Simulation summary

compound & case & method & remark & IR intensity per cell summed over both in-plane directions [km/mol] \\
\hline
β-Si3N4(0001) with 6.0 NH2 and 6.0 NH per nm² & band of the Si-N stretch of NH2 bonded to Si (one mode per cell) at the reacting site after the step N-H* + N-HfCl3* → (N)2HfCl2* + HCl (earlier: HfCl4 binds at N-H and loses Cl as HCl), 1.5 nm² cell & PBEsol & not checked against measurements; another conformer than in r2SCAN+rVV10; the product may have lower forms; rough, from few k-points & 66 \\
α-cristobalite SiO2(101) surface with 4.9 single silanol groups per nm² & band of the torsion of OH bonded to Si (one mode per cell) at the reacting site before the step O-HfCl3* + H2Se → O-HfCl2(SeH)* + HCl (earlier: HfCl4 binds at O-H and loses Cl as HCl), cell covering 1.6 square nanometres & PBEsol & not checked against measurements; rough, from few k-points & 110 \\